- Y₅Tl₃ [P6₃/mcm, #193]: r2SCAN formation energy from the elements -0.47 eV atom⁻¹
- Nd5Ni6In11 [Cmmm], (331) surface, no spin: r2SCAN workfunction 3.86 eV
- ZnTe [F-43m]: the study of doping limits (r²SCAN, against HSE06's band edges) p-type Fermi-level pinning energy above the valence-band maximum -0.57 eV, n-type pinning energy below the CBM 0.37 eV
- ZnGaPS [R3m, #160], N-for-P substitution: the study of a defect (r²SCAN, against HSE06's band edges) defect formation energy (DFE) with EF at the center of the band gap, under defect-favoring growth conditions 1.08 eV
- AgCu2AsTe4 [I-42m]: r2SCAN density ρ 6.08 g cm⁻³, energy relative to the most stable decomposition products 16 meV atom⁻¹, cohesive energy of the solid 2.88 eV atom⁻¹, Fermi-level density of states 0.16 per eV per atom
- lithium vanadyl arsenate [Pnma, #62]: r²SCAN+U density ρ 3.89 g cm⁻³, energy relative to the most stable decomposition products -28 meV atom⁻¹
- LaAu4 [I4/mmm], (110) surface: r2SCAN workfunction 4.78 eV
- Ag₈In₈Te₁₅Br [C2, #5]: HSEsol density ρ 5.93 g cm⁻³, energy relative to the most stable decomposition products 44 meV atom⁻¹